Computed values

- Hf2TiPtSe8 (hafnium titanium platinum selenide) [P2/m], pressure: 2 GPa: r²SCAN+rVV10 (remark: doubtful: the average over energy may be far from the value at the Fermi level itself, and can even change the other way) density of states within about 0.4 eV of the Fermi energy 0.170 states/eV per atom
- LaCuSb2O7Cl [P4/mmm], pressure: 6 GPa: PBEsol+SOC (remark: doubtful: the average over energy may be far from the value at the Fermi level itself, and can even change the other way) density of states within about 0.4 eV of the Fermi energy 0.392 states/eV per atom
- Ta-Nb-Ni-Al compound TaNb2Ni2Al7 [Cm], under biaxial strain of +2% in the (100) plane: r2SCAN density of states within about 0.4 eV of the Fermi energy 0.595 states/eV per atom, energy difference ΔE with respect to the unstrained lattice 10.65 meV/atom, ⟨σ∥⟩ (tension positive) 5.600 GPa
- Ta2CoIrGe2 (tantalum cobalt iridium germanide) [Pmc21], +2.4% biaxial strain parallel to (100), zero out-of-plane strain: r2SCAN (remark: doubtful: the average over energy may be far from the value at the Fermi level itself, and can even change the other way) density of states within about 0.4 eV of the Fermi energy 0.409 states/eV per atom
- Sc-Zr-Co compound ScZr3Co8 [R3m]: BLYP density of states within about 0.4 eV of the Fermi energy 1.242 states/eV per atom
- Mg2Ni10As3P [C2], +3% biaxial strain in the (010) plane: HSEsol density of states within about 0.4 eV of the Fermi energy 0.384 states/eV per atom, energy difference ΔE with respect to the unstrained lattice 13.49 meV/atom, ⟨σ∥⟩ (tension positive) 5.609 GPa
- HfTiZr2Ta4Ge4 [P4mm], +2% uniaxial strain along [100]: BLYP density of states within about 0.4 eV of the Fermi energy 0.561 states/eV per atom
- W5Se6Te4 [P-3m1]: HSE06 density of states within about 0.4 eV of the Fermi energy 0.294 states/eV per atom
- W-Ni compound WNi3 [Pmmn]: PBEsol density of states within about 0.4 eV of the Fermi energy 0.685 states/eV per atom, Hill shear modulus 108.5 GPa, Hill-averaged Young's modulus 287.7 GPa, VRH Poisson's ratio 0.326, polycrystalline longitudinal elastic wave velocity vl 5.683 km s⁻¹, transverse sound velocity vt of the polycrystalline aggregate 2.888 km s⁻¹
- Ni-Ag-Sn-Bi compound Ni3Ag6Sn2Bi [P3m1], with the lattice vectors of Ni3Cu6Sn2Bi: HSE03 density of states within about 0.4 eV of the Fermi energy 0.271 states/eV per atom
- Ta-Nb-Co-Al compound TaNb2Co2Al7 [Cm], under uniaxial strain of -1.5% in the [010] direction: PBEsol density of states within about 0.4 eV of the Fermi energy 0.664 states/eV per atom, energy difference ΔE with respect to the unstrained lattice 3.334 meV/atom, σ_uniaxial (tensile > 0) -4.705 GPa
- Sr-Au-Al-Ga compound Sr2Au10AlGa [P-4m2], under uniaxial strain of -2% in the [001] direction: PBEsol density of states within about 0.4 eV of the Fermi energy 0.343 states/eV per atom, σ_uniaxial (tensile > 0) -3.288 GPa
- Ta-Ag-Ni compound Ta2Ag9Ni [P4/mmm]: EV93 (remark: doubtful: a missing or small moment may come from starting with too little spin, or none) density of states within about 0.4 eV of the Fermi energy 1.180 states/eV per atom, largest on-site spin moment 0.003 μB
- Cu4PbSiS4Se2 [Cm], under biaxial strain of -2.4% in the (001) plane: LDA density of states within about 0.4 eV of the Fermi energy 0.330 states/eV per atom
- HfTa2VO8 (hafnium tantalum vanadium oxide) [C222], pressure: 12 GPa: MS2 density of states within about 0.4 eV of the Fermi energy 0.195 states/eV per atom, spin polarisation near the Fermi level 72.78 %, largest on-site spin moment 2.263 μB
- Bi2SbSe4 [Imma], with the lattice vectors of Bi2SbTe4: optB86b-vdW density of states within about 0.4 eV of the Fermi energy 0.434 states/eV per atom
- Mn-Co-Ni compound Mn3CoNi12 [P4/mmm]: vdW-DF2 density of states within about 0.4 eV of the Fermi energy 1.178 states/eV per atom, spin polarisation near the Fermi level -14.50 %, largest on-site spin moment 3.163 μB
- ordered Nb0.5Ta0.5C [P3m1]: PBEsol density of states within about 0.4 eV of the Fermi energy 0.423 states/eV per atom
- Sc-Hf-Fe compound Sc2Hf3Fe [P63/mmc]: PBEsol density of states within about 0.4 eV of the Fermi energy 1.454 states/eV per atom, elastic modulus C11 152.7 GPa, elastic modulus C12 67.22 GPa, elastic modulus C13 65.80 GPa, elastic modulus C33 153.6 GPa, elastic modulus C44 -0.78 GPa
- Li3CdIr4Rh4Al4 [P-43m]: SOGGA (remark: doubtful) density of states within about 0.4 eV of the Fermi energy 0.625 states/eV per atom
- SrCuZnAs2 [C2]: PBEsol density of states within about 0.4 eV of the Fermi energy 0.331 states/eV per atom, ΔE relative to the I-4m2 configuration -0.188 meV/atom
- Np-Sn compound NpSn3 [Pm-3m]: r2SCAN density of states within about 0.4 eV of the Fermi energy 0.815 states/eV per atom, largest on-site spin moment 3.964 μB; vs measured: ordered moment 0.28 μB (for Np)
- Pb7SiC4 [P3m1], at 8 GPa: r²SCAN+rVV10 density of states within about 0.4 eV of the Fermi energy 0.297 states/eV per atom
- Mn-Ru-Sn compound MnRu5Sn6 [C2/m]: r2SCAN density of states within about 0.4 eV of the Fermi energy 0.620 states/eV per atom, spin polarisation near the Fermi level -21.10 %, Hill shear modulus 65.85 GPa, Hill-averaged Young's modulus 170.8 GPa, largest on-site spin moment 3.772 μB, VRH Poisson's ratio 0.297